Relaxed structures from a DFT study of these cases:
- As on Si's site with added H near the interface of HfO2/SiO2 on Si0.75Ge0.25(001) strained to Si
- As on Si's site near the interface of HfO2/SiO2 on Si0.75Ge0.25(001) strained to Si

They can include metastable forms and reference structures, such as a clean host or a free molecule. Learned potentials proposed many of the starting structures, and made any amorphous part.

A periodic cell (AsGe22H4Hf33O130Si99, net moment 1 μB), relaxed in HSE06:
289
Lattice="10.8885 0 0 0 10.8885 0 1.0626 -0.3853 38.1647" pbc="T T T"
O 2.841 2.765 0.106
Si 4.045 3.86 0.239
O 8.311 8.141 0.156
Si 9.477 9.271 0.217
Si 1.596 1.746 0.344
Si 1.999 7.067 0.303
Si 4.067 9.395 0.296
Si 7.204 6.987 0.417
Si 7.496 1.802 0.509
Si 9.132 3.566 0.51
Si 0.244 8.141 1.512
Ge 2.826 0.059 1.561
Si 8.512 0.051 1.649
Si 5.672 2.777 1.623
Si 3.067 5.511 1.646
Ge 5.583 8.183 1.645
Ge 8.299 5.392 1.749
Ge 0.062 2.753 1.778
Si 4.293 1.38 2.95
Ge 1.553 4.217 3.004
Si 9.809 6.793 2.971
Si 1.514 9.524 2.983
Ge 7.016 9.618 2.982
Si 6.908 4.094 3.145
Si 4.33 6.806 3.122
Si 9.761 1.292 3.188
Si 5.609 0.05 4.381
Ge 2.927 2.74 4.363
Si 8.34 2.718 4.432
Si 0.196 5.511 4.443
Si 2.908 8.204 4.377
Ge 8.4 8.161 4.355
Si 0.255 -0.044 4.481
Si 5.646 5.474 4.524
Si 1.584 1.371 5.81
Si 6.971 1.373 5.758
Si 4.253 4.107 5.79
Si 9.725 4.101 5.782
Si 7.037 6.832 5.829
Si 1.561 6.859 5.758
Si 9.737 9.521 5.781
Si 4.279 9.56 5.769
Ge 8.352 0.008 7.137
Si 2.961 0.047 7.17
Si 0.201 2.737 7.155
Ge 5.606 2.72 7.151
Ge 2.9 5.485 7.159
Si 8.405 5.477 7.175
Ge 11.064 8.15 7.176
Si 5.652 8.205 7.155
Si 9.733 1.372 8.524
Si 1.537 4.108 8.541
Ge 6.993 4.125 8.546
Si 4.312 6.83 8.528
Ge 1.566 9.572 8.547
Si 4.287 1.372 8.595
Si 9.719 6.798 8.604
Si 7.006 9.538 8.557
Si 5.682 0.016 9.925
Si 11.027 0.005 9.91
Ge 8.359 2.701 9.948
Si 2.932 2.8 9.889
Si 11.095 5.447 9.945
Si 5.626 5.497 9.921
Si 8.357 8.189 9.938
Ge 2.958 8.17 9.951
Si 1.546 1.4 11.126
Si 9.703 4.115 11.278
Si 4.23 4.212 11.295
Si 1.548 6.811 11.322
Si 6.976 6.838 11.276
Si 9.688 9.547 11.349
Si 4.37 9.555 11.283
Si 7.059 1.268 11.371
Ge 2.954 0.101 12.487
Ge 11.049 2.654 12.539
As 5.647 2.717 12.733
Ge 8.327 5.478 12.665
Si 2.955 5.56 12.699
Ge 5.677 8.186 12.747
Si 11.084 8.18 12.659
Si 8.346 -0.049 12.806
Ge 1.566 4.072 13.866
Si 1.646 9.586 13.86
Si 4.266 1.277 14.099
Si 9.771 1.301 14.056
Si 9.738 6.839 14.062
Si 7.007 4.116 14.163
Si 4.228 6.906 14.182
Ge 7.041 9.5 14.349
Si 2.641 2.51 15.22
Si 10.904 5.194 15.207
Si 0.556 0.17 15.278
Si 8.706 2.937 15.305
Si 3.255 8.766 15.338
Si 5.822 5.746 15.44
Si 5.064 10.389 15.405
Si 8.251 7.805 15.617
O 1.567 1.38 15.703
O 9.8 4.082 15.759
O 7.056 6.725 15.865
H 0.764 5.799 16.327
O 8.155 2.187 16.647
O 3.057 3.293 16.575
O 11.201 10.251 16.69
H 5.3 -0.055 16.808
O 2.476 8.649 16.809
O 5.123 5.378 16.863
O 8.891 8.047 17.115
Si 1.278 9.362 17.663
Si 7.858 2.703 18.15
Si 2.585 3.372 18.118
O 6.464 3.522 18.06
O 1.066 3.973 18.231
O 10.045 5.906 18.167
Si 5.312 4.631 18.274
Si 9.79 7.493 18.354
O 11.217 8.252 18.354
O 9.221 3.467 18.623
O 2.663 1.896 18.74
O 3.822 4.205 18.784
Si 10.499 4.48 18.804
O 1.961 10.258 18.825
O 7.475 1.482 19.11
O 5.943 5.556 19.444
Si 2.054 0.745 19.676
O 9.022 7.742 19.787
O 11.438 1.247 20.046
O 6.657 10.068 20.132
Si 7.525 0.537 20.406
O 10.708 4.702 20.377
O 9.116 0.241 20.615
O 2.916 0.571 21.023
Si 6.373 5.179 20.962
Si 10.381 1.016 21.218
O 7.812 4.523 21.246
Si 9.192 7.977 21.385
Hf 5.989 8.789 21.456
O 5.266 4.158 21.595
O 6.367 6.651 21.66
O 7.057 1.205 21.79
O 3.237 5.757 21.833
O 10.351 8.935 21.78
Hf 9.702 4.451 21.989
O 4.146 8.224 22.041
O 10.025 2.401 22.059
O 9.308 6.563 22.227
O 7.844 8.548 22.197
O 2.843 3.144 22.332
O 1.551 7.702 22.315
Si 3.876 4.367 22.356
O 11.038 0.27 22.498
Si 3.01 7.187 22.535
O 5.409 10.251 22.737
Hf 3.127 1.032 22.933
O 11.267 4.797 23.311
Hf 0.693 9.231 23.294
O 2.59 9.955 23.445
Hf 7.568 6.628 23.485
Hf 6.571 0.843 23.682
O 4.882 1.929 23.733
O 1.577 1.815 23.881
O 3.831 4.597 24.01
O 6.461 5.004 23.987
Hf 10.429 1.538 24.113
O 8.845 4.859 24.107
O 8.398 1.978 24.162
O 3.343 7.208 24.207
O 5.872 7.602 24.206
Hf 1.835 3.825 24.338
Hf 4.438 9.19 24.289
O 11.454 7.823 24.824
Hf 10.416 6.027 24.89
O 8.719 7.432 24.942
O 10.634 10.607 24.898
O 6.214 10.15 25.053
O 3.705 0.325 25.23
Hf 7.49 3.602 25.177
Hf 5.034 5.912 25.152
O 10.997 3.058 25.421
O 1.367 5.479 25.616
O 6.566 1.672 25.685
Hf 4.528 2.182 25.867
O 2.706 3.001 26.053
O 5.576 4.002 26.093
Hf 2.149 7.31 26.173
O 3.701 8.768 26.187
O 6.69 6.263 26.491
O 3.746 6.02 26.67
O 8.603 9.76 26.681
O 9.78 5.991 26.766
Hf 6.82 -0.251 26.915
Hf 8.295 7.573 26.943
O 1.452 0.766 27.02
O 1.275 9.114 27.035
Hf 10.522 10.42 26.952
O 7.978 3.747 27.072
Hf 3.014 10.463 27.074
O 9.924 1.449 27.206
Hf 0.931 2.704 27.323
O 4.686 0.892 27.509
O 6.499 8.818 27.723
Hf 6.504 4.912 28.059
O 1.935 6.893 28.228
O 9.969 7.926 28.181
O 7.254 1.134 28.341
O 10.38 3.907 28.362
Hf 8.867 2.491 28.542
O 2.236 3.777 28.481
O 4.903 3.675 28.632
Hf 3.373 5.461 28.655
O 8.019 6.167 28.706
Hf 9.952 5.851 28.908
O 5.211 6.391 29.007
O 2.767 9.709 29.036
O 10.617 10.32 29.031
Hf 0.826 8.502 29.139
Hf 5.59 1.875 29.364
O 0.916 1.86 29.521
O 7.293 3.458 29.571
Hf 5.764 8.328 29.553
O 5.399 10.479 29.811
O 3.725 1.501 30.059
O 11.059 6.929 30.273
O 9.261 1.861 30.429
Hf 2.351 2.963 30.365
O 2.888 5.097 30.538
O 7.375 8.21 30.537
Hf 10.887 0.477 30.744
Hf 3.605 10.36 30.685
O 9.539 4.638 30.917
O 0.897 9.349 31.046
O 4.41 8.476 31.059
O 5.85 2.486 31.406
Hf 7.924 3.231 31.561
O 1.942 0.837 31.763
O 1.06 3.676 31.826
Si 10.58 4.484 32.131
Si 7.712 8.4 32.103
O 3.508 3.379 32.223
O 7.071 4.913 32.248
Hf 11.159 7.855 32.306
O 9.877 0.089 32.439
O 2.397 7.204 32.422
O 9.17 7.838 32.359
O 7.465 9.943 32.486
Hf 2.514 5.178 32.621
Si 4.826 2.59 32.675
O 7.813 1.697 32.795
O 11.239 5.801 32.776
O 6.507 7.581 32.917
O 3.211 9.831 32.862
O 4.247 1.11 33.039
Si 8.41 0.239 33.09
O 4.732 5.945 33.106
Hf 4.055 7.944 33.125
Si 2.74 0.465 33.152
O 9.772 3.575 33.24
Si 6.379 5.932 33.255
O 5.425 3.3 34.014
O 11.184 8.703 34.099
O 1.918 0.775 34.467
O 2.441 5.194 34.581
O 8.263 0.056 34.712
O 7.187 5.836 34.667
Si 9.983 3.42 34.899
O 3.419 7.601 34.98
O 11.508 2.872 35.241
O 8.795 2.486 35.429
O 9.627 4.894 35.441
O 9.264 7.449 35.412
O 3.485 2.518 35.496
Si 5.108 2.776 35.541
Si 10.757 8.124 35.533
Si 1.953 1.943 35.601
Si 8.486 6.048 35.63
Si 2.444 6.441 35.604
Si 7.806 1.227 35.724
O 6.196 1.554 35.668
O 11.828 6.97 35.887
O 5.438 3.764 36.797
O 10.811 9.192 36.785
O 1.865 1.247 37.058
O 2.848 5.869 37.074
O 7.867 5.982 37.127
O 8.115 0.769 37.23
H 5.782 9.584 37.255
H 10.685 3.612 37.354
O 4.011 7.92 37.988

A periodic cell (AsGe22H5Hf33O130Si99), relaxed in r2SCAN:
290
Lattice="10.8885 0 0 0 10.8885 0 1.0626 -0.3853 38.1647" pbc="T T T"
O 2.831 2.78 0.07
O 8.302 8.148 0.12
Si 4.039 3.876 0.215
Si 9.467 9.284 0.195
Si 1.585 1.762 0.324
Si 1.991 7.072 0.292
Si 4.06 9.404 0.277
Si 7.196 6.994 0.398
Si 7.493 1.818 0.484
Si 9.134 3.587 0.483
Ge 2.818 0.072 1.539
Si 0.234 8.153 1.493
Si 8.506 0.066 1.626
Si 5.664 2.792 1.599
Si 3.066 5.519 1.63
Ge 5.579 8.196 1.625
Ge 8.292 5.404 1.731
Ge 0.058 2.768 1.761
Si 4.283 1.397 2.931
Ge 1.553 4.226 2.987
Si 9.798 6.808 2.956
Si 1.507 9.537 2.964
Ge 7.01 9.633 2.961
Si 6.897 4.108 3.127
Si 4.327 6.818 3.103
Si 9.752 1.307 3.168
Ge 8.393 8.181 4.34
Si 5.606 0.067 4.361
Si 8.324 2.725 4.414
Ge 2.92 2.753 4.357
Si 0.197 5.522 4.419
Si 2.9 8.21 4.356
Si 0.242 -0.032 4.464
Si 5.638 5.489 4.515
Si 9.721 4.109 5.745
Si 1.556 6.866 5.747
Si 4.275 9.569 5.737
Si 1.57 1.379 5.797
Si 6.964 1.384 5.759
Si 4.249 4.118 5.788
Si 7.035 6.854 5.816
Si 9.729 9.534 5.777
Si 2.956 0.045 7.142
Ge 8.345 0.016 7.147
Si 11.056 2.74 7.137
Si 8.421 5.493 7.141
Si 5.649 8.238 7.142
Ge 5.602 2.734 7.155
Ge 2.889 5.496 7.158
Ge 11.062 8.159 7.169
Si 9.717 1.384 8.548
Si 1.478 4.125 8.513
Ge 7.008 4.165 8.509
Si 4.294 6.883 8.505
Ge 1.557 9.585 8.538
Si 4.258 1.374 8.567
Si 9.713 6.813 8.598
Si 6.995 9.557 8.58
Si 2.86 2.785 9.822
Si 11.03 0.005 9.925
Si 5.654 0.051 9.946
Si 5.638 5.554 9.856
Ge 8.331 2.739 9.958
Si 11.082 5.462 9.953
Ge 2.944 8.19 9.955
Si 8.354 8.19 9.951
H 5.456 2.912 10.465
Si 1.559 1.388 11.146
Si 4.46 3.96 11.1
Si 9.715 4.103 11.298
Si 1.612 6.755 11.334
Si 6.981 6.822 11.289
Si 4.379 9.545 11.298
Si 6.996 1.347 11.407
Si 9.71 9.522 11.364
Ge 2.987 0.102 12.531
Ge 11.07 2.646 12.564
Si 3.1 5.421 12.612
Ge 8.331 5.45 12.702
Si 11.127 8.141 12.687
Si 8.342 -0.04 12.805
Ge 5.681 8.164 12.762
As 5.686 2.679 12.971
Ge 1.63 4.056 13.853
Si 1.67 9.569 13.892
Si 9.787 1.286 14.073
Si 9.768 6.806 14.096
Si 4.287 1.221 14.221
Si 4.231 6.842 14.164
Si 7.072 4.103 14.288
Ge 7.055 9.485 14.354
Si 10.995 5.183 15.237
Si 0.56 0.146 15.314
Si 2.637 2.49 15.263
Si 8.803 2.93 15.381
Si 3.258 8.688 15.373
Si 5.836 5.759 15.482
Si 5.079 10.293 15.482
Si 8.275 7.806 15.638
O 1.561 1.364 15.766
O 9.935 4.044 15.839
O 7.068 6.744 15.917
H 0.87 5.813 16.336
O 3.05 3.313 16.598
O 8.252 2.155 16.711
O 11.201 10.215 16.72
O 2.463 8.588 16.84
O 5.098 5.423 16.898
H 5.321 10.706 16.895
O 8.915 8.063 17.134
Si 1.282 9.331 17.697
O 6.508 3.561 17.999
Si 7.879 2.713 18.185
Si 2.605 3.364 18.151
O 10.048 5.894 18.16
O 1.087 3.965 18.281
Si 5.331 4.638 18.284
Si 9.792 7.481 18.377
O 11.221 8.236 18.416
O 2.695 1.876 18.75
O 9.238 3.464 18.698
O 3.857 4.182 18.816
Si 10.518 4.487 18.835
O 1.982 10.239 18.841
O 7.422 1.525 19.156
O 5.971 5.55 19.459
Si 2.076 0.731 19.69
O 8.999 7.712 19.802
O 0.573 1.25 20.05
O 6.663 10.069 20.147
Si 7.528 0.544 20.424
O 10.734 4.756 20.403
O 9.126 0.256 20.587
O 2.933 0.55 21.043
Si 6.39 5.176 20.979
Si 10.391 1.021 21.213
O 7.832 4.518 21.258
Si 9.195 7.978 21.394
Hf 5.996 8.794 21.478
O 5.284 4.145 21.603
O 6.382 6.652 21.675
O 10.365 8.944 21.743
O 7.082 1.197 21.823
O 3.25 5.744 21.825
Hf 9.718 4.453 22.002
O 4.145 8.219 22.04
O 10.035 2.408 22.055
O 7.855 8.563 22.219
O 2.851 3.126 22.327
O 9.322 6.572 22.255
O 1.547 7.684 22.311
Si 3.886 4.352 22.355
O 11.035 0.267 22.498
Si 3.011 7.173 22.53
O 5.387 10.268 22.742
Hf 3.149 1.02 22.954
O 11.291 4.803 23.314
Hf 0.689 9.22 23.285
Hf 7.579 6.628 23.5
O 2.58 9.941 23.453
Hf 6.577 0.836 23.707
O 4.902 1.948 23.749
O 1.587 1.799 23.894
O 3.835 4.588 24.012
O 6.467 4.999 23.98
Hf 10.432 1.526 24.119
O 8.857 4.854 24.117
O 8.407 1.973 24.169
O 3.343 7.195 24.206
O 5.875 7.606 24.202
Hf 1.843 3.814 24.338
Hf 4.433 9.181 24.29
O 11.459 7.816 24.82
Hf 10.426 6.022 24.899
O 10.629 10.588 24.894
O 8.726 7.444 24.953
Hf 5.035 5.912 25.145
O 6.215 10.134 25.058
O 3.712 0.325 25.216
Hf 7.499 3.596 25.174
O 10.996 3.058 25.419
O 1.375 5.467 25.632
O 6.579 1.659 25.712
Hf 4.539 2.187 25.884
O 2.713 2.996 26.062
O 5.583 3.999 26.089
Hf 2.151 7.304 26.172
O 3.71 8.76 26.192
O 6.694 6.259 26.482
O 3.755 6.011 26.668
O 8.595 9.758 26.686
O 9.785 5.983 26.771
Hf 6.81 -0.258 26.924
Hf 8.291 7.575 26.947
O 1.448 0.762 27.006
O 1.274 9.106 27.027
Hf 10.514 10.407 26.95
O 7.991 3.746 27.066
Hf 3.012 10.461 27.064
O 9.917 1.44 27.193
Hf 0.932 2.701 27.319
O 4.686 0.874 27.511
O 6.487 8.8 27.717
Hf 6.503 4.903 28.051
O 1.94 6.891 28.231
O 9.966 7.933 28.181
O 7.26 1.12 28.354
O 10.383 3.901 28.361
Hf 8.87 2.483 28.537
O 2.234 3.777 28.478
O 4.898 3.654 28.609
Hf 3.372 5.457 28.652
O 8.015 6.161 28.707
Hf 9.948 5.841 28.912
O 5.217 6.373 29.008
O 2.762 9.709 29.024
O 10.612 10.321 29.032
Hf 0.827 8.499 29.137
Hf 5.59 1.868 29.363
O 0.915 1.854 29.502
Hf 5.756 8.313 29.548
O 7.291 3.458 29.56
O 5.402 10.471 29.817
O 3.72 1.495 30.052
O 11.062 6.924 30.272
O 9.271 1.87 30.432
Hf 2.346 2.955 30.358
O 2.896 5.099 30.538
O 7.373 8.192 30.523
Hf 10.89 0.477 30.743
Hf 3.599 10.35 30.677
O 9.527 4.657 30.889
O 4.391 8.456 31.044
O 0.91 9.349 31.044
O 5.84 2.494 31.393
Hf 7.919 3.232 31.552
O 1.937 0.846 31.755
O 1.041 3.675 31.807
Si 10.564 4.493 32.108
Si 7.699 8.391 32.093
O 3.488 3.366 32.227
O 7.06 4.919 32.221
Hf 11.152 7.856 32.298
O 9.869 0.081 32.432
O 2.38 7.2 32.415
O 9.16 7.828 32.359
O 7.45 9.939 32.465
Hf 2.501 5.172 32.615
Si 4.82 2.589 32.667
O 7.792 1.692 32.782
O 11.221 5.801 32.778
O 6.485 7.579 32.906
O 3.2 9.826 32.854
O 4.251 1.104 33.037
Si 8.395 0.233 33.076
Si 2.737 0.464 33.144
O 4.709 5.93 33.091
Hf 4.041 7.939 33.115
O 9.736 3.577 33.204
Si 6.359 5.925 33.238
O 5.429 3.312 33.997
O 11.184 8.715 34.085
O 1.91 0.771 34.459
O 2.424 5.179 34.577
O 8.247 0.053 34.7
O 7.17 5.826 34.651
Si 9.959 3.425 34.867
O 3.4 7.593 34.97
O 11.488 2.877 35.199
O 8.767 2.498 35.405
O 9.622 4.906 35.407
O 9.243 7.462 35.387
O 3.47 2.536 35.47
Si 5.097 2.791 35.524
Si 10.742 8.13 35.515
Si 1.938 1.956 35.577
Si 8.473 6.052 35.607
Si 2.422 6.433 35.596
Si 7.786 1.23 35.706
O 6.173 1.555 35.658
O 11.803 6.964 35.874
O 5.432 3.789 36.77
O 10.802 9.207 36.761
O 1.841 1.27 37.041
O 2.831 5.863 37.066
O 7.859 5.979 37.109
O 8.108 0.77 37.211
H 5.774 9.594 37.235
H 10.694 3.639 37.33
O 4.007 7.922 37.964

A periodic cell (AsGe22H5Hf33O130Si99), relaxed in r2SCAN:
290
Lattice="10.8885 0 0 0 10.8885 0 1.0626 -0.3853 38.1647" pbc="T T T"
O 2.849 2.78 0.079
O 8.315 8.148 0.127
Si 4.055 3.878 0.222
Si 9.481 9.284 0.201
Si 1.601 1.763 0.33
Si 2.003 7.072 0.295
Si 4.074 9.402 0.28
Si 7.21 6.993 0.402
Si 7.508 1.815 0.489
Si 9.149 3.584 0.486
Ge 2.833 0.071 1.542
Si 0.25 8.154 1.501
Si 8.523 0.065 1.637
Si 5.684 2.792 1.607
Si 3.076 5.521 1.639
Ge 5.593 8.194 1.629
Ge 8.309 5.403 1.733
Ge 0.073 2.768 1.766
Si 4.299 1.396 2.934
Ge 1.563 4.226 2.997
Si 9.812 6.805 2.959
Si 1.526 9.537 2.973
Ge 7.025 9.628 2.967
Si 6.926 4.104 3.137
Si 4.339 6.821 3.111
Si 9.774 1.307 3.178
Ge 8.407 8.174 4.346
Si 5.622 0.066 4.364
Ge 2.934 2.749 4.359
Si 8.359 2.73 4.435
Si 0.206 5.524 4.43
Si 2.919 8.217 4.372
Si 0.267 -0.029 4.475
Si 5.652 5.483 4.511
Si 1.593 1.385 5.815
Si 6.983 1.383 5.754
Si 4.262 4.116 5.785
Si 9.755 4.112 5.787
Si 7.042 6.842 5.816
Si 1.569 6.867 5.753
Si 9.746 9.532 5.774
Si 4.291 9.584 5.758
Ge 8.365 0.021 7.137
Ge 5.608 2.72 7.147
Si 5.661 8.227 7.139
Si 2.979 0.069 7.177
Si 0.233 2.758 7.186
Ge 2.898 5.486 7.156
Si 8.413 5.484 7.163
Ge 11.074 8.162 7.17
Si 9.743 1.386 8.534
Ge 6.995 4.132 8.527
Si 4.306 6.86 8.495
Ge 1.571 9.59 8.539
Si 4.286 1.405 8.618
Si 1.595 4.1 8.594
Si 9.725 6.808 8.59
Si 7.022 9.541 8.552
Si 5.672 0.006 9.917
Si 11.064 0.037 9.922
Si 11.087 5.443 9.931
Si 5.654 5.554 9.868
Ge 2.947 8.175 9.944
Si 8.383 8.207 9.943
Ge 8.346 2.709 9.956
Si 3.061 2.88 10.007
Si 1.6 1.436 11.123
Si 9.712 4.105 11.285
Si 1.502 6.833 11.308
Si 7.001 6.851 11.268
Si 4.367 9.542 11.287
Si 7.052 1.241 11.374
Si 9.715 9.567 11.351
Si 4.475 4.391 11.529
Ge 2.945 0.079 12.501
Ge 11.063 2.644 12.543
H 5.445 5.101 12.555
Ge 8.33 5.461 12.67
Si 2.875 5.606 12.717
Ge 5.664 8.166 12.748
Si 11.074 8.189 12.685
Si 8.356 -0.062 12.828
As 5.687 2.595 12.8
Ge 1.552 4.062 13.891
Si 1.646 9.575 13.893
Si 4.268 1.221 14.13
Si 9.781 1.306 14.072
Si 9.74 6.82 14.075
Si 7.002 4.089 14.164
Si 4.196 6.906 14.194
Ge 7.025 9.479 14.357
Si 2.651 2.504 15.232
Si 10.909 5.186 15.249
Si 0.553 0.164 15.305
Si 8.711 2.936 15.337
Si 5.795 5.727 15.437
Si 3.247 8.745 15.389
Si 5.066 10.353 15.466
Si 8.239 7.783 15.622
O 1.589 1.362 15.73
O 9.799 4.086 15.821
O 7.052 6.689 15.857
H 0.782 5.81 16.352
O 3.07 3.293 16.585
O 8.175 2.16 16.674
O 11.184 10.249 16.719
H 5.314 -0.071 16.861
O 5.094 5.389 16.872
O 2.448 8.624 16.851
O 8.867 8.027 17.126
Si 1.252 9.35 17.697
O 6.479 3.544 18.036
Si 2.593 3.358 18.131
Si 7.855 2.697 18.168
O 1.068 3.953 18.24
O 10.027 5.884 18.175
Si 5.31 4.635 18.278
Si 9.763 7.471 18.369
O 11.184 8.242 18.386
O 2.678 1.874 18.741
O 9.226 3.44 18.663
O 3.829 4.191 18.805
Si 10.502 4.464 18.819
O 1.939 10.243 18.86
O 7.427 1.493 19.133
O 5.944 5.561 19.448
Si 2.056 0.741 19.694
O 8.981 7.715 19.799
O 0.559 1.274 20.06
O 6.658 10.058 20.146
Si 7.522 0.534 20.418
O 10.729 4.709 20.39
O 9.12 0.249 20.593
O 2.921 0.557 21.041
Si 6.381 5.176 20.964
Si 10.379 1.022 21.22
O 7.826 4.518 21.235
Si 9.186 7.976 21.39
Hf 5.991 8.787 21.478
O 5.278 4.145 21.595
O 6.378 6.648 21.669
O 10.36 8.938 21.741
O 7.07 1.196 21.812
O 3.244 5.742 21.824
Hf 9.709 4.449 21.994
O 4.139 8.216 22.04
O 10.018 2.403 22.067
O 9.315 6.566 22.244
O 7.849 8.559 22.222
O 2.847 3.125 22.327
O 1.54 7.681 22.311
Si 3.883 4.35 22.352
O 11.028 0.264 22.5
Si 3.005 7.17 22.53
O 5.381 10.265 22.739
Hf 3.142 1.018 22.952
O 11.284 4.8 23.308
Hf 0.683 9.218 23.284
Hf 7.574 6.623 23.496
O 2.574 9.939 23.451
Hf 6.571 0.834 23.7
O 4.897 1.945 23.746
O 1.581 1.798 23.892
O 3.832 4.586 24.01
O 6.462 4.994 23.978
Hf 10.426 1.523 24.123
O 8.852 4.849 24.113
O 8.4 1.966 24.17
O 3.338 7.193 24.206
O 5.87 7.602 24.199
Hf 1.838 3.813 24.333
Hf 4.428 9.179 24.288
O 11.453 7.813 24.82
Hf 10.422 6.017 24.895
O 8.722 7.438 24.949
O 10.627 10.585 24.896
Hf 5.031 5.909 25.143
O 6.211 10.132 25.054
O 3.707 0.322 25.215
Hf 7.494 3.592 25.173
O 10.992 3.058 25.419
O 1.372 5.465 25.627
O 6.572 1.656 25.709
Hf 4.534 2.184 25.882
O 2.709 2.995 26.058
O 5.579 3.997 26.089
Hf 2.147 7.302 26.17
O 3.707 8.757 26.19
O 6.692 6.257 26.481
O 3.751 6.009 26.667
O 8.593 9.755 26.683
O 9.782 5.981 26.769
Hf 6.809 -0.26 26.919
Hf 8.29 7.572 26.944
O 1.447 0.76 27.008
O 1.272 9.104 27.028
Hf 10.512 10.404 26.951
O 7.988 3.743 27.064
Hf 3.01 10.458 27.064
O 9.916 1.437 27.191
Hf 0.931 2.7 27.317
O 4.682 0.873 27.511
O 6.485 8.799 27.716
Hf 6.502 4.901 28.051
O 1.936 6.888 28.23
O 9.965 7.932 28.179
O 7.258 1.118 28.351
O 10.382 3.899 28.36
Hf 8.869 2.48 28.536
O 2.234 3.775 28.478
O 4.898 3.652 28.612
Hf 3.371 5.457 28.652
O 8.015 6.159 28.707
Hf 9.948 5.84 28.911
O 5.217 6.373 29.006
O 2.762 9.706 29.025
O 10.611 10.32 29.034
Hf 0.826 8.497 29.137
Hf 5.59 1.866 29.364
O 0.917 1.853 29.506
Hf 5.758 8.313 29.549
O 7.292 3.456 29.561
O 5.402 10.469 29.818
O 3.721 1.493 30.054
O 11.06 6.924 30.272
O 9.271 1.867 30.431
Hf 2.349 2.955 30.359
O 2.897 5.098 30.539
O 7.376 8.193 30.525
Hf 10.892 0.476 30.744
Hf 3.598 10.347 30.678
O 9.531 4.654 30.892
O 4.393 8.455 31.045
O 0.914 9.348 31.045
O 5.844 2.492 31.394
Hf 7.921 3.231 31.552
O 1.94 0.844 31.759
O 1.046 3.674 31.81
Si 10.568 4.491 32.111
Si 7.703 8.392 32.095
O 3.494 3.367 32.228
O 7.065 4.918 32.225
Hf 11.157 7.856 32.3
O 9.873 0.081 32.435
O 2.384 7.199 32.417
O 9.164 7.83 32.361
O 7.454 9.94 32.468
Hf 2.505 5.171 32.618
Si 4.825 2.588 32.671
O 7.797 1.693 32.785
O 11.226 5.8 32.779
O 6.49 7.579 32.909
O 3.205 9.825 32.856
O 4.256 1.104 33.041
Si 8.399 0.234 33.079
Si 2.742 0.464 33.148
O 4.715 5.93 33.095
Hf 4.046 7.938 33.117
O 9.744 3.575 33.209
Si 6.365 5.925 33.242
O 5.436 3.31 34
O 11.191 8.713 34.088
O 1.919 0.771 34.465
O 2.429 5.179 34.58
O 8.253 0.053 34.703
O 7.178 5.827 34.654
Si 9.969 3.425 34.872
O 3.407 7.593 34.973
O 11.498 2.876 35.205
O 8.778 2.496 35.411
O 9.63 4.905 35.412
O 9.251 7.462 35.392
O 3.48 2.538 35.477
Si 5.107 2.791 35.529
Si 10.75 8.13 35.519
Si 1.948 1.957 35.583
Si 8.482 6.052 35.611
Si 2.429 6.432 35.6
Si 7.796 1.229 35.712
O 6.184 1.557 35.666
O 11.811 6.964 35.879
O 5.443 3.791 36.776
O 10.813 9.207 36.766
O 1.855 1.272 37.048
O 2.84 5.863 37.07
O 7.87 5.98 37.113
O 8.121 0.767 37.216
H 5.79 9.59 37.238
H 10.711 3.635 37.333
O 4.022 7.919 37.967
